Simulation summary

Within HSE06+D3, CaClI in C2/m, no. 12 is found to have a shortest distance from Ca to its first shell of neighbours of 2.747 Å and a longest distance from Ca to its first shell of neighbours of 2.755 Å.
CaO2 in C2/c was studied in r2SCAN meta-GGA, where its shortest distance from Ca to its first shell of neighbours equals 2.397 Å and its longest distance from Ca to its first shell of neighbours equals 2.441 Å.
Ca₃WO₆ in P2₁/c, no. 14 was studied in HSE06 hybrid DFT, where its shortest distance from Ca to its first shell of neighbours equals 2.270 Å and its longest distance from Ca to its first shell of neighbours equals 2.755 Å.